Calculated properties

GGA-PBEsol gives Ag-site Fe (Fe$_{Ag}$) in chalcopyrite AgGaTe$_{2}$ (site fraction 1/8) a total magnetization of the cell of 3.074 μ_B and a max. atomic spin moment m$_{s}$ of 2.688 μ_B. r2SCAN+D3(BJ) predicts that N-site C (C$_{N}$) (6-fold site) in ordered Mg$_{2.5}$Zn$_{0.5}$N$_{2}$ (No. 59) (site fraction 1/16) has a total magnetization of the cell of 1 μ_B and a max. atomic spin moment m$_{s}$ of 0.474 μ_B. MS0 gives Y-site Na (Na$_{Y}$) in A-type Y$_{2}$O$_{3}$ (site fraction 1/18) a total magnetization of the cell of 1.972 μ_B and a max. atomic spin moment m$_{s}$ of 0.124 μ_B. r²SCAN gives Cu-site Fe (Fe$_{Cu}$) in chalcopyrite CuGaTe$_{2}$ (site fraction 1/8) a total magnetization of the cell of 3 μ_B and a max. atomic spin moment m$_{s}$ of 2.847 μ_B.